Computed values

| formula | space group | method | computed least direct gap [eV] |
|---|---|---|---|
| Ga4GeSb2Se | I-42m | HSE06 | 0.72 |